Compound; Space group; Case; Method; Remark; Result
rutile-structured TiO2 with Ti-site Ce substitution (3 in 8 f.u.); -; one quasi-random cell, stress-free, space group C2, the ideal rutile cell's axes a ≤ b, single domain at 0 K and fixed strain; DFT (LDA); "the same calculation in r2SCAN+rVV10 missed its lab check; the cell is polar, so this may be a frozen ferroelectric's response; undoped rutile TiO2 comes out much too soft"; "mean static relative permittivity 43.5; ε_s along a 40.4; static dielectric constant along b 40.4; static k value in the c direction 49.6"
amorphous SiO2 (OH/Si = 1/6, modeled as Si36O75H6); -; one He atom, static geometry at the minimum-energy site of one simulation cell, centre 2.94 Å from the closest atom of the guest-free glass, closest contact He···O = 2.96 Å; r2SCAN+rVV10; the glass is a bond-switching model; "Bader charge on He -0.01 e; maximum atomic displacement of the glass 0.03 Å; strain energy stored in the glass 0.00 eV"
amorphous InGaZnO4 of low density (5.24 g/cm³); -; In atom (bonded to 5 O at 2.06 to 2.36 Å), defect-free, quenched sample 3; DFT-r2SCAN; "such values missed their lab check, which had only other elements; a learned potential made the glass"; "C_Q(¹¹⁵In) 213 MHz; quadrupole asymmetry parameter η 0.61"
amorphous InGaZnO_x (In/Ga/Zn molar ratio 4/2/3); -; O atom (bonded to 3 In at 2.07 to 2.17 Å), defect-free, melt-quenched sample 5; DFT-r2SCAN; "such values missed their lab check; a learned potential made the glass"; "NQCC C_Q for ¹⁷O 4.44 MHz; quadrupole asymmetry parameter η 0.30"
BN; F-43m; Sn on B's site, charge +1; DFT-r2SCAN; -; isotropic on-site force constant of Sn 47.5 eV/Å²
quartz (silicon dioxide); P3221, no. 154; substitutional P on the O site (PO), charge +1, spin 1, about C1 symmetry, nucleus: Si with 3 O at 1.59 Å and 1 P at 2.23 Å, 2.23 Å from the atom with the most spin; DFT-HSE06; "the ground state is unsure; the isotropic part lacks core polarization"; "²⁹Si A-tensor principal component of least magnitude -8.71 MHz; middle principal silicon-29 HFC value by magnitude -9.31 MHz; largest-magnitude principal component of A(²⁹Si) -15.7 MHz"
cyclo[C(CH3)(SiH3)CHCHCHCH] adsorbed on Sc/Si-terminated ScSi(010) (axes c < a < b); -; -; RPBE//rev-vdW-DF2; "the same calculation in rev-vdW-DF2 missed its lab check; the program warned about an electronic state"; "adsorbate binding energy (negative = attractive) -0.74 eV; formation energy w.r.t. CH4(g) + SiH4(g) + H2(g) 6.76 eV"
gaseous AlMe2(NEt2); -; name: (diethylamido)dimethylaluminium; PBE0-D3(BJ)//ωB97X-D3(BJ); not checked against measurements; adiabatic IP 7.24 eV
the gas-phase reaction Zr(NMe2)4(NCMe) → Zr(NMe2)4 + MeCN; -; NCMe: acetonitrile; CCSD(T)//PBE0-D3(BJ); not checked against measurements; DH_298 (bond dissociation enthalpy) 29.0 kJ mol⁻¹
hydroxylated m-HfO2(-111) with terminal and bridging OH coverages of 2.3 and 2.3 nm⁻²; -; "surface Hf atom (bonded to 6 O, and to F of the adsorbate; 1.5 Å below the adsorbate-free surface's top heavy atom; one of 2 alike) beside reacted F2 (split into 2 × F (on Hf)), θ = 0.76 nm⁻²"; r2SCAN on r2SCAN+rVV10 geometries; other products may be lower; "Bader charge on Hf in the ground state 2.68 e; final-state Bader charge of Hf, including the core-hole charge 2.85 e; initial-state ΔBE(Hf 4f7/2) range across like atoms (max − min) 0.16 eV"
TiN(111), with a full layer of NH in the places of the next N; -; tetrakis(dimethylamido)hafnium adsorbed, 0.93 nm² cell; rev-vdW-DF2//r2SCAN+rVV10; not checked against measurements; ΔE_ads for the molecularly adsorbed state (negative = stable) -0.78 eV
interstitial H at the coincidence interface of tetragonal MoSi2(110) with N-terminated TiN(111); -; lowest-energy site, one solute atom per 0.71 nm², 4:9 surface unit cell match, twist angle 0.1°, TiN strain 0.9% and 0.6%; DFT-r2SCAN; an idealized interface, with no sites tried inside the TiN; "distance from the H solute to the nearest N atom 1.02 Å; Bader charge on the H solute atom 0.40 e; Voronoi volume of the H solute 13.0 Å3"
monoclinic HfO2(001) slab confined between the (001) faces of two TaN electrodes; -; "Hf atom (bonded to 5 O at 2.02 to 2.25 Å and 1 N at 2.20 Å; 2.4 Å into the monoclinic HfO2(001) from the electrode's outer plane) in a stack"; LAK ΔSCF on r2SCAN geometries; "atoms' shifts narrowly missed their lab check; one small model of the interface; the stack has a lower, rebuilt form; a final state screened by an electron from the metal, up to 1 eV under the poorly screened one; the oxide's binding energies are probably too high"; Hf 4f binding energy relative to gas-phase HfF4 (solid referenced to the Fermi level, gas to the vacuum level) -8.30 eV
(NH2 + H)/AlN(10-10) at full coverage (one NH2 atop each surface Al, one H atop each surface N); -; "band of the Al-N stretch of NH2 bonded to Al (mixed with the motion of the slab's own bonds; one mode per cell) at the reacting site after the step N-H* + HfCl4 → N-HfCl3* + HCl, in-plane cell area of 0.9 nm²"; r2SCAN+rVV10; "noisy force constants; the product may have lower forms"; "bond-projected interatomic force constant in Cartesian coordinates 16.1 eV/Å²; contribution of the assigned motion to the band 73 %"
overall ALD reaction Ru(PF3)5(g) + 5 (CH3)2NNH2(g) → Ru(s) + 10 HCN(g) + 5 PH3(g) + 15 HF(g); -; -; RPBE//rev-vdW-DF2; this method missed its lab check, putting depositions too far uphill; "E_elec(products) − E_elec(reactants) 19.11 eV; reaction free energy ΔG(T = 200 °C, p_i = 1 bar for each gas) -1.32 eV; reaction free energy ΔG(T = 300 °C, p_i = 1 bar for each gas) -4.98 eV; reaction free energy ΔG(T = 400 °C, p_i = 1 bar for each gas) -8.64 eV"
Na interstitial in a-TiO2; -; q = +1, ensemble mean over amorphous models, lowest-energy site in each; DFT-r2SCAN; a learned potential made the glass; "Bader charge of Na 0.89 e; total magnetization 0 μ_B"